Li$_2$Mn(CO$_3$)$_2$(O$_2$) (P$\bar{1}$, No. 2) / r2SCAN+U / bulk modulus B 57 GPa
nickel gallium oxide NiGaO$_3$ (R3c, No. 161) / r2SCAN+U / mean atomic volume 9.4 Å³ per atom